Simulation summary

Q: What does HSE06@PBE give for orthorhombic silicon diselenide (under biaxial strain of -0.75% in the (001) plane)?
A: The calculated band gap Eg is 2.5 eV.
As measured, unstrained SiSe2 (phase not stated) has a band gap of 2.4 eV.